First-principles data

RPBE//rev-vdW-DF2 gives the surface reaction Si3H8(ads) → SiH3SiHSiH3(ads) + H(ads) on Co/Si-terminated CoSi(100) initially covered with 8.5 Cl adatoms per nm² (in-plane cell area 1.17 nm²) (remark: the surface itself rearranges; the layer rearranges into a higher form than its reference, and a lower one may exist; the barrier may be too low, as DFT didn't follow the whole path) an E_a,rev (from separately adsorbed products) of 0.78 eV and an apparent activation barrier, referenced to the gas-phase reactant of 2.89 eV.